Computed values

Crystal  Space group  Functional  Bulk modulus [GPa]
La6Bi2TeSe3  C2/m  r²SCAN+rVV10  65